Computed values

Compound & Symmetry & Case & Functional & Remark & Result \\
\hline
bare anatase TiO$_{2}$(001) & - & etch step COF2(g) → COF (on 1 O and 1 Ti) + F (on 1 Ti) (COF2 breaking its C-F bond), 1.28 nm² cell & r²SCAN+rVV10 & not checked against measurements; the surface is metastable, as it has a lower form & energy change from the separated reactants to the product -3.08 eV \\
gaseous Ta(C5Me5)2H3 & - & from the crystal with space group P21/c, 8 formula units per primitive cell & rev-vdW-DF2 & - & permanent electric dipole moment (μ) 2.57 D; mean bond length ⟨d(Ta–C)⟩ 2.412 Å \\
α-quartz silicon dioxide & - & vacancy–As defect pair (V$_{\mathrm{Si}}$–As$_{\mathrm{Si}}$), in its lowest form at each charge & DD-r²SCAN & depends on the cell's size; not checked against measurements & (+1/0) level relative to the valence band maximum 4.32 eV; pressure coefficient of the (+1/0) charge transition level with respect to the valence band edge 36 meV/GPa; shift per unit pressure of the (+1/0) trap depth measured from the conduction band edge, E$_{C}$ − E$_{T}$ 93 meV/GPa \\
amorphous Ga-Zn oxide (Ga:Zn = 1:1) & - & Ga atom (bonded to 4 O at 1.82 to 1.90 Å) (the lower in coupling of 2 such), defect-free, quenched sample 6 & r2SCAN & such values missed their lab check; a learned potential made the glass & ⁷¹Ga QCC (C_Q) -13.6 MHz; η$_{Q}$ 0.59 \\
Ni on Si's site near the interface of pseudomorphic Si0.75Ge0.25 on Si(001) & - & 2.1 Å into the Si0.75Ge0.25 from interface 1, at a site bonded to 4 Si, Fermi level at the VBM of Si0.75Ge0.25, against fcc Ni and Si & r2SCAN & one site in one model; not checked against measurements & ΔE$_{f}$, charge state +1 1.74 eV; ΔE$_{f}$, charge state 0 1.57 eV; ΔE$_{f}$, charge state -1 1.84 eV; ΔE$_{f}$, charge state -2 2.48 eV \\
an extra H atom in amorphous Ru80P20 & - & in one cell, at the highest saddle of the easiest endless path, with nearby atoms Ru 1.69, Ru 1.71, Ru 1.75 Å away & r2SCAN & a learned potential made the glass & imaginary wavenumber of H with the host held fixed, lowest of its three modes 661 1/cm; intermediate of the three vibrational eigenfrequencies of the H atom in a static host 1312 1/cm; hydrogen vibrational wavenumber in the fixed host (highest of three modes) 1862 1/cm \\
anatase TiO2 with 2 In for Ti and 1 Mo for Ti in 16 formula units & - & lowest arrangement found, stress-free, space group C2, the ideal anatase cell's axes a ≤ b, single domain at 0 K and fixed strain & r²SCAN+rVV10 with PBEsol's Born charges and ε∞ & this method missed its lab check; functionals disagree over twofold along one direction; functionals disagree on whether it's polar; the cell is polar, so this may be a frozen ferroelectric's response & smallest eigenvalue of the static dielectric tensor 23.6; intermediate principal static dielectric constant 60.2; static relative permittivity ε$_{r}$ (maximum principal value) 65.5 \\
unpassivated silicon (100) in the p(2×2) tilted-dimer structure & - & C atom (bonded to 3 H and Si; one of 6 alike) of intact adsorbed SiMe3(NHSiMe3), coverage 0.85 per nm² & HSE06 ΔSCF on r²SCAN+rVV10 geometries & not checked against measurements; at best metastable, as a reacted form is lower & core-level C 1s binding-energy shift (relative to C bonded to 3 H and Si in gaseous SiMe3(NHSiMe3)) -0.17 eV \\
a 2-atom Mg cluster on bare RuO2(110) & - & lowest form found, unreacted with the surface & PBEsol & the same calculation in r2SCAN+rVV10 missed its lab check; the slab's magnetism may be an artefact & average adatom–adatom binding energy per atom of the cluster, isolated-adatom reference (positive = attractive) 0.13 eV; E_(N−1) + E$_{1}$ − E$_{N}$ (adsorbed clusters and isolated adatom) 0.26 eV; per-atom energy with the bulk metal as zero -1.43 eV; average binding energy per atom of the supported cluster, free-atom reference (positive = bound) 3.14 eV \\
monoclinic hafnia & - & S–S defect pair (S$_{\mathrm{O}}$–S$_{\mathrm{O}}$), charge +1, spin 1/2, on the O site with 3 Hf at a mean 2.08 Å and the O site with 3 Hf at a mean 2.08 Å, about C1 symmetry, nucleus: S with 3 Hf at 2.42 to 2.60 Å, 1 S at 2.54 Å and 4 O at 2.60 to 2.78 Å, part of the defect and with the most spin & HSE06 & this charge is never the stable one; the isotropic part lacks core polarization & smallest-magnitude principal value of the ³³S hyperfine tensor -29.1 MHz; ³³S principal hyperfine coupling constant of intermediate magnitude -30.0 MHz; largest-magnitude principal value of the ³³S hyperfine tensor 132 MHz \\
β-Ga2O3 & C2/m & N on O's site next to a vacancy of Ga, on the Ga site with 4 O neighbours at a mean 1.84 Å and the O site with 3 Ga neighbours at a mean 1.87 Å, net spin 1 μB at charge -1 and 0 μB at charge -2, in a metastable form at charge -2 & r2SCAN & one charge is never the lowest (negative U) & generalized coordinate change ΔQ, charge states -1/-2 4.74 amu^½ Å; largest atomic displacement between the -1 and -2 charge states 0.49 Å \\
AlCTa$_{2}$ & P6$_{3}$/mmc & vacancy-mediated Zn diffusion, on Al's site, paired with a vacancy of Al & optB86b-vdW on r²SCAN geometries & not checked against measurements; activation energies built on it missed their lab check & migration energy in the (001) plane 0.65 eV; highest transition-state energy among the impurity hops, referenced to the ground-state impurity–vacancy complex 0.56 eV \\